DFT results

GGA-PBEsol predicts that the band of the antisymmetric stretch of H bonded to two Si (one mode per cell) at the reacting site after the step SiH2Cl* → SiH* + HCl(g) (at two bonded surface atoms (Si-SiH2Cl and Si-H)) on otherwise H-saturated Si(110) surface (A$_{cell}$ = 1.3 nm²) (remark: the product may have lower forms) has a harmonic vibrational frequency of 1555 cm⁻¹. rev-vdW-DF2 predicts that the band of the Si-O stretch of OH bonded to Si (mixed with the motion of the slab's own bonds; the 3rd highest in wavenumber of 3 such; 2 modes per cell) at the reacting site after the step O-SiHCl2* + H2O → O-SiHCl(OH)* + HCl (earlier: SiHCl3 binds at O-H and loses Cl as HCl) on SiO$_2$ (amorphous, surface OH: 4.1 nm⁻²) (A$_{cell}$ = 1.5 nm²) (remark: such values missed their lab check in r2SCAN+rVV10; one small patch, and a learned potential made the glass; the product may have lower forms) has an ω$_{harm}$ (intensity-weighted mean) of 893 cm⁻¹.